Task: estimate the r2SCAN on HSE06 geometries result for interstitial Ru in diamond cubic Si [Fd-3m] (charge 0, spin 1, about Td symmetry, nucleus: Ru with 10 Si at 2.43 to 2.74 Å, part of the defect and with the most spin) (remark: transition-metal guests' couplings missed their lab check; the orbital term is left out, and may be large).
Answer: isotropic hyperfine coupling constant a_iso for ruthenium-101 58.8 MHz and axial component b of the ¹⁰¹Ru hyperfine tensor (A∥ = A_iso + 2b) 0.00 MHz

Q: What does hybrid DFT (HSE06) give for interstitial Ru in monoclinic HfO2 [P21/c] (charge +2, spin 1, about Ci symmetry, nucleus: Ru with 4 O at 2.00 Å and 2 Hf at 2.56 to 2.57 Å, part of the defect and with the most spin) (remark: transition-metal guests' couplings missed their lab check; the ground state is unsure; the orbital term is left out, and may be large)?
A: The isotropic hyperfine coupling constant a_iso for ruthenium-101 is -40.4 MHz and the axial component b of the ¹⁰¹Ru hyperfine tensor (A∥ = A_iso + 2b) is 16.7 MHz.